First-principles data

Crystal  Space group  Theory  Remark  Magnetization M [Bohr magnetons per atom]
antimony selenide iodide  C2/m  r2SCAN+rVV10  -  0.00
VOs  Pm-3m  r²SCAN  -  0.36
RbRhSb  P4/nmm  PBE  -  0.00
Sr2CoRuO6  I4/m  r²SCAN  -  0.00
NaEuGaF6  P3  r2SCAN+rVV10  the magnetic order is undecided  0.78
MoSCl3  C2/c  r2SCAN+U+rVV10  -  0.00
Pb2YbF6  P-62m  r²SCAN  the magnetic order is undecided  0.04
Li4Ni3FeO8  C2/m  r²SCAN  -  0.00
Ba3ThPo2O9  P-3m1  HSE06  -  0.00
Ti2IrB2  P4/mbm  r²SCAN  -  0.00
NaWF4  C2/c  r²SCAN  -  0.00
(SBr3)(SO3Cl)  P-1  PBE+D3  -  0.00
PtSbAs  Pmn2_1  r2SCAN+rVV10  -  0.00
LaCoIr3B4  P2  r²SCAN  -  0.00
TaWCN  Pmm2  r²SCAN  -  0.00
KLi2P  Pmmn  r²SCAN  -  0.00
YPt2  Fd-3m  PBE  -  0.00
LaYNi2P2  P-3m1  r²SCAN  -  0.00
Rb2HgPdF6  I4/m  r²SCAN  -  0.00
TiW3Ni2B4  Pmm2  r²SCAN  -  0.00
LiCo2O4  P2/m  r2SCAN+U  -  0.00
LiSrAs  P4/nmm  PBE  -  0.00
CsVO2Se  Cmc2_1  PBE  -  0.00
Mn4Ni9Ge3  Pm-3m  r2SCAN+rVV10  -  1.16